DFT results

According to SevenNet-l3i5+D3(BJ) (machine-learned potential), Ca12Sn2SiGeO4 (space group Pmm2) has a formation energy of -1.68 eV per atom.

At the HISS+SOC level, the (100) surface of BaAgBi (space group P4/nmm) (10.0 Å film) shows an ionization potential of 2.89 eV.

According to r2SCAN meta-GGA, MnFeAlB2 (space group C2/m) has a net magnetic moment of 0.48 μB per atom.

At the r²SCAN+D3(BJ) level, a 2D sheet of TiS2I2 (space group C2/m) (3 layers thick) shows an electron affinity of 5.09 eV.

According to DFT (PBEsol), Mg3HfPd4 (space group P4/mmm) has a formation energy of -0.70 eV per atom.

At the r2SCAN meta-GGA level, the (100) surface of Ti6Ni2N (space group C2/m) (20.1 Å thick film) shows a work function of 4.57 eV.

According to DFT (PBEsol), neutral Ca_Al (5-fold site) in Ca2MgZn4Al3 (space group P-4m2) (30-atom host supercell) has a density of states within about 0.4 eV of the Fermi level of 0.447 states/eV per atom.

At the HSE06 hybrid DFT level, Al_B in K3YB2O6 (space group Pnnm) (doped with 25% aluminum) shows a calculated widest gap near the Fermi level of 4.215 eV and a calculated gap between filled and empty levels of 4.215 eV.